The reaction O-H* + HfCpCl3 → O-Hf(C5H5)Cl2* + HCl (HfCpCl3 = trichloro(cyclopentadienyl)hafnium) at a full inhibitor layer of bis(dimethylamino)dimethylsilane (bound by SiMe2(NMe2)2 + H* → SiC4H12N* + C2H7N; 2.1 per nm²), less one molecule per cell, on a-SiO₂ (4.1 OH/nm²) (1.45 nm² surface unit cell, gas-phase pressure of 10 Pa) was studied in transition-state theory on rev-vdW-DF2//r2SCAN+rVV10 (remark: not checked against measurements; one patch of a glass that a learned potential made; the reference layer relaxed to a lower form; the slab has a lower form; with estimated vibrations), where its Arrhenius activation energy Ea with the adsorbed state as initial state, T = 250 °C equals 0.66 eV, its log k (base 10, k in s⁻¹) for the surface reaction from the adsorbed state at 250 °C equals 6.2, its decadic logarithm of the reverse reaction rate constant, k in s⁻¹, at 250 °C equals 8.4, its kB T² d ln k_des/dT for the gaseous product at 250 °C equals 0.21 eV, its log10 k_des (k_des in s⁻¹) for the gaseous product at 250 °C equals 12.4 and its log10 of the probability of reaction per gas-surface collision at 250 °C equals -6.2.